Calculated properties

ytterbium osmium boride YbOsB<sub>2</sub> (Pnma, No. 62) by r²SCAN → stiffness matrix element C<sub>44</sub> 170 GPa, stiffness matrix element C<sub>55</sub> 151 GPa, stiffness matrix element C<sub>66</sub> 127 GPa
Zr2CoCuGe2 (P3m1) by r²SCAN → stiffness matrix element C<sub>11</sub> 275 GPa, stiffness matrix element C<sub>12</sub> 111 GPa, stiffness matrix element C<sub>13</sub> 89.8 GPa, stiffness matrix element C<sub>33</sub> 218 GPa, stiffness matrix element C<sub>44</sub> 102 GPa, stiffness matrix element C<sub>14</sub> 6.1 GPa
intermetallic YMg<sub>5</sub>Ni (Cmcm, No. 63) by r²SCAN → stiffness matrix element C<sub>44</sub> 19.4 GPa, stiffness matrix element C<sub>55</sub> 55.0 GPa, stiffness matrix element C<sub>66</sub> 43.5 GPa
InGaSn5 (P4/mmm) by r²SCAN (remark: elastically unstable) → stiffness matrix element C<sub>11</sub> 49.6 GPa, stiffness matrix element C<sub>12</sub> 52.7 GPa, stiffness matrix element C<sub>13</sub> 44.9 GPa, stiffness matrix element C<sub>33</sub> 59.6 GPa, stiffness matrix element C<sub>44</sub> 3.2 GPa, stiffness matrix element C<sub>66</sub> 12.4 GPa